Calculated properties

crystal & case & theory & remark & result \\
\hline
bare Co(0001) & Br atom (in BrSi; bonded to Si) of reacted SiBr4 (split into BrSi (on Co) and 3 × Br (on Co)), coverage 1.19 per nm² & PBEsol ΔSCF on r2SCAN+rVV10 geometries & its lab check passed, but had no case like this; other products may be lower & Br 3d5/2 binding energy (referenced to the Fermi level, calibrated to one measured line) 69.36 eV \\
InP:Zr (F-43m, N_Zr = 6.1×10²⁰ cm⁻³, 3.12% of In sites) & periodic array of neutral dopants, at the undoped r2SCAN+rVV10 lattice, site symmetry -42m, no spin-orbit coupling & r2SCAN meta-GGA & not checked against measurements; another form is close in energy, and other methods may prefer it; dopant states pin the Fermi level, so the carrier count is an estimate & mean energy of the second-lowest majority-spin Zr d level in the conduction band relative to the VBM 1.88 eV; bottom of the second-lowest majority-spin zirconium d level in the conduction band above the valence band edge 1.61 eV; top of the second-lowest majority-spin Zr d level in the conduction band above the valence band edge 2.53 eV; fractional occupancy of the second-lowest Zr d-derived level in the conduction band, majority spin 0.0 %; fraction of the second-lowest majority-spin Zr d conduction-band state localized on Zr 50 % \\
m-phase Hf$_{0.5}$Zr$_{0.5}$O$_2$ (P21/c) containing aluminum at 12.5% and molybdenum at 6.25% of all cations & stress-free, one quasi-random Hf13Zr13Al4Mo2O64 cell & r2SCAN meta-GGA & not checked against measurements & minimum pseudocubic lattice parameter 5.085 Å; pseudocubic lattice parameter b$_{pc}$, with a$_{pc}$ ≤ b$_{pc}$ ≤ c$_{pc}$ 5.100 Å; largest of the three pseudocubic cell lengths 5.338 Å \\
Si$_3$H$_8$* → SiH$_3$SiH$_2$* + SiH$_3$* on silicon-terminated C54-TiSi$_2$(111) with 15.4 preadsorbed F/nm² & 1.36 nm² cell & harmonic transition-state theory on RPBE//rev-vdW-DF2 & the layer has a lower arrangement that the search missed; the surface itself rearranges; counts from the reactant's rearranged layer; the top may be too high, as its layer is in a higher form than the reactant's; may include a further rebuilding of the surface; only an estimate, as no saddle converged & log10 of the reactive sticking probability at 300 °C, assuming no blocking by the layer -42.2 \\
amorphous 1:3:2 indium-gallium-zinc oxide & O atom (bonded to 2 In and 1 Zn; 3.81 Å from the defect) at interstitial H (charge -1; as a hydroxyl; nearest metals Ga at 2.5 Å, Zn at 2.5 Å, Zn at 2.6 Å, Ga at 2.7 Å and In at 2.9 Å) & r2SCAN meta-GGA & such values missed their lab check; a learned potential made the glass; metals trap two of the electrons, and in HSE06 such forms are almost never as stable as charge +1; includes a lasting rearrangement of the glass & ¹⁷O quadrupolar coupling constant C_Q -3.85 MHz; electric field gradient asymmetry parameter 0.60 \\
Si$_{0.5}$Ge$_{0.5}$(100) with OH at each dimer's Si site and H at its Ge site, arranged on alternate sides of the dimer row & band of the O-H stretch of OH bonded to Si (one mode per cell) at the reacting site after the step O-H* + Hf(NMe2)4 → O-Hf(NMe2)3* + HNMe2, 1.2 nm² cell & DFT (PBEsol) & one random arrangement of the alloy; the product may have lower forms & ⟨d⟩ of the stretching bonds 0.976 Å \\
amorphous 3:2:1 indium-gallium-zinc oxide & O atom (bonded to 2 Ga and 1 Zn; 2.99 Å from the defect) at an O vacancy with one H 2.9 Å away (charge -1; as H on metal; the missing O was bonded to 1 In, 1 Ga and 2 Zn; the metals nearest to the vacant site are Ga at 1.7 Å, In at 1.9 Å, Zn at 2.2 Å, Zn at 2.3 Å and In at 3.6 Å) & r2SCAN meta-GGA & such values missed their lab check; a learned potential made the glass; it may ionize in a larger cell; metals trap two of the electrons, and in HSE06 such forms are almost never as stable as charge +1 & ¹⁷O quadrupolar coupling constant C_Q 6.17 MHz; electric field gradient asymmetry parameter 0.50 \\
the reaction Si2Cl6* → 2 SiCl3* on Ni/Si-terminated NiSi(111) precovered with 1.7 CH2CHCH2 per nm² & 1.16 nm² cell & harmonic transition-state theory on optB88-vdW//rev-vdW-DF2 & the same calculation in rev-vdW-DF2 missed its lab check on clean surfaces' barriers; the layer rearranges into a higher form than its reference, and a lower one may exist; DFT didn't follow the whole path; may be too fast, as any rise to the separated fragments isn't counted & log10 k$_{fwd}$ (s⁻¹) at 200 °C -0.6; log10 k$_{fwd}$ (s⁻¹) at 300 °C 1.6; log10 k$_{fwd}$ (s⁻¹) at 400 °C 3.2; log10 of the reactive sticking probability at 300 °C, assuming no blocking by the layer -8.5 \\